Computed values

With r2SCAN+rVV10, we obtain for hafnium(IV) carbonate in P-3 a density of 4.74 g/cm³, an energy above competing phases of 29 meV/atom and a cohesive energy of 6.54 eV/atom.